DFT results

formula; symmetry; functional; formation enthalpy [eV atom⁻¹]
RbGeO6I; P312; WC; -1.01
KLiO (potassium lithium oxide); Cmce, orthorhombic; LDA; -1.71
SrCaNI; P-3m1, trigonal; r2SCAN+SOC; -1.38
ordered AlP0.6Sb0.4; Imm2, orthorhombic; r2SCAN; -0.50